Computed values

At the r2SCAN+U level, WCu₃O₆ [Pa3̄, cubic] (temperature: 300) (remark: without scattering by spins) shows a largest eigenvalue of κ_lat (r2SCAN+U, phonon BTE, T = 300 K) of 1.84 W/(m K), an average κ_L at 300 K without isotope scattering (r2SCAN+U, phonon BTE) of 1.84 W/(m K), a lattice thermal conductivity along the a axis at 300 K from the Boltzmann transport equation with r2SCAN+U of 1.84 W/(m K), a r2SCAN+U phonon thermal conductivity in the b direction at 300 K from the Boltzmann transport equation of 1.84 W/(m K) and a c-axis lattice thermal conductivity at 300 K from the Boltzmann transport equation with r2SCAN+U of 1.84 W/(m K).
At the r2SCAN+U level, VTaTiO₆ [P4₂nm, tetragonal] (temperature: 300) (remark: without scattering by spins) shows a largest eigenvalue of κ_lat (r2SCAN+U, phonon BTE, T = 300 K) of 5.33 W/(m K), an average κ_L at 300 K without isotope scattering (r2SCAN+U, phonon BTE) of 4.98 W/(m K), a lattice thermal conductivity along the a axis at 300 K from the Boltzmann transport equation with r2SCAN+U of 4.78 W/(m K), a r2SCAN+U phonon thermal conductivity in the b direction at 300 K from the Boltzmann transport equation of 4.78 W/(m K) and a c-axis lattice thermal conductivity at 300 K from the Boltzmann transport equation with r2SCAN+U of 5.33 W/(m K).
According to r2SCAN+U, MoLiO₂ [R3̄m, rhombohedral] (temperature: 300) (remark: without scattering by spins) has a largest eigenvalue of κ_lat (r2SCAN+U, phonon BTE, T = 300 K) of 7.99 W/(m K), an average κ_L at 300 K without isotope scattering (r2SCAN+U, phonon BTE) of 6.89 W/(m K), a lattice thermal conductivity along the a axis at 300 K from the Boltzmann transport equation with r2SCAN+U of 7.99 W/(m K), a r2SCAN+U phonon thermal conductivity in the b direction at 300 K from the Boltzmann transport equation of 7.99 W/(m K) and a c-axis lattice thermal conductivity at 300 K from the Boltzmann transport equation with r2SCAN+U of 4.34 W/(m K).
According to r2SCAN+U, CoBeCuO₃ [R3m, rhombohedral] (temperature: 300) has a largest eigenvalue of κ_lat (r2SCAN+U, phonon BTE, T = 300 K) of 115.15 W/(m K), an average κ_L at 300 K without isotope scattering (r2SCAN+U, phonon BTE) of 103.40 W/(m K), a relative weight of four-phonon processes in the scattering of heat-conducting phonons at 300 K (r2SCAN+U Boltzmann transport) of 10.1 %, a r2SCAN+U BTE phonon MFP at 50% thermal conductivity accumulation at 300 K of 104.8 nm, a lattice thermal conductivity along the a axis at 300 K from the Boltzmann transport equation with r2SCAN+U of 115.15 W/(m K) and a r2SCAN+U phonon thermal conductivity in the b direction at 300 K from the Boltzmann transport equation of 115.15 W/(m K).
At the r2SCAN+U level, Mn₂BiO₅ [Pbam, orthorhombic] (temperature: 300) (remark: without scattering by spins) shows a largest eigenvalue of κ_lat (r2SCAN+U, phonon BTE, T = 300 K) of 5.79 W/(m K), an average κ_L at 300 K without isotope scattering (r2SCAN+U, phonon BTE) of 5.28 W/(m K), a lattice thermal conductivity along the a axis at 300 K from the Boltzmann transport equation with r2SCAN+U of 4.43 W/(m K), a r2SCAN+U phonon thermal conductivity in the b direction at 300 K from the Boltzmann transport equation of 5.52 W/(m K) and a c-axis lattice thermal conductivity at 300 K from the Boltzmann transport equation with r2SCAN+U of 5.79 W/(m K).
At the r2SCAN+U+rVV10 level, V₂TiCl₆ [P3̄1m, trigonal] (temperature: 300, grain: 20) (remark: without scattering by spins) shows a largest eigenvalue of κ_lat (r2SCAN+U, phonon BTE, T = 300 K) of 12.53 W/(m K), an average κ_L at 300 K without isotope scattering (r2SCAN+U, phonon BTE) of 8.97 W/(m K), a lattice thermal conductivity along the a axis at 300 K from the Boltzmann transport equation with r2SCAN+U of 12.53 W/(m K), a r2SCAN+U phonon thermal conductivity in the b direction at 300 K from the Boltzmann transport equation of 12.53 W/(m K) and a c-axis lattice thermal conductivity at 300 K from the Boltzmann transport equation with r2SCAN+U of 1.34 W/(m K).
According to r2SCAN+U, CrGeAsO₆ [P4₂nm, tetragonal] (temperature: 300) (remark: without scattering by spins) has a largest eigenvalue of κ_lat (r2SCAN+U, phonon BTE, T = 300 K) of 42.01 W/(m K), an average κ_L at 300 K without isotope scattering (r2SCAN+U, phonon BTE) of 36.88 W/(m K), a lattice thermal conductivity along the a axis at 300 K from the Boltzmann transport equation with r2SCAN+U of 32.84 W/(m K), a r2SCAN+U phonon thermal conductivity in the b direction at 300 K from the Boltzmann transport equation of 32.84 W/(m K) and a c-axis lattice thermal conductivity at 300 K from the Boltzmann transport equation with r2SCAN+U of 42.01 W/(m K).
According to r2SCAN+U, ZnMo2F8 [P-1] (temperature: 300) (remark: without scattering by spins) has a largest eigenvalue of κ_lat (r2SCAN+U, phonon BTE, T = 300 K) of 3.87 W/(m K), an average κ_L at 300 K without isotope scattering (r2SCAN+U, phonon BTE) of 3.17 W/(m K), a lattice thermal conductivity along the a axis at 300 K from the Boltzmann transport equation with r2SCAN+U of 3.68 W/(m K), a r2SCAN+U phonon thermal conductivity in the b direction at 300 K from the Boltzmann transport equation of 3.23 W/(m K) and a c-axis lattice thermal conductivity at 300 K from the Boltzmann transport equation with r2SCAN+U of 2.51 W/(m K).